First-principles data

According to PBEsol, Co replacing Cu (site 2 of 2) in ScCu3In2O6 [#164] (1/9 substitution) has an a-axis lattice constant of 3.276 Å, a lattice constant c of 17.22 Å, a mean distance between the dopant and its 2 nearest neighbours of 1.796 Å and a per-atom volume change ΔV/V_0 of 0.162 %. According to HSE06, the Mg2SnSiN4 (100) surface [#82] (11.8 Å thin film) has a calculated band gap of 0.7 eV.